Calculated properties

Formula	Symmetry	System	Theory	Remark	Result
tetragonal B2MoO8W	P-4	1/1 superlattice	PBEsol	-	average volume per atom 14.6 Å3/atom
Te2As2S	-	sheet, two layers, parallel, Te over Te	HSE06+D3	-	EA 3.83 eV
HISeZr	-	ultrathin sheet, 2L, θ = 180°, Se atop I	vdW-DF-cx	doubtful	ionization potential 2.82 eV
orthorhombic O4SnV	Cmmm	1/1 superlattice	optB86b-vdW+SOC	-	magnetic moment per atom 0.17 μ_B/atom